First-principles data

Crystal; Symmetry; Case; Functional; Remark; Highest stable charge [e]; Lowest stable charge [e]
B-Ta2O5; C2/c; titanium substitutional on tantalum; HSE06; this method missed its lab check; 1; -2
cubic Sc2O3; Ia-3; Si on O's site; r2SCAN with HSE06 band edges; a further charge may be stable; 6; -2